First-principles data

## monoclinic Ho5CuS4 [C2/m]
DFT-r2SCAN results
G-modulus: 54 GPa
modulus of elasticity: 134 GPa

## SrCdSbH [P3m1]
r2SCAN+rVV10 results
G-modulus: 26 GPa
modulus of elasticity: 64 GPa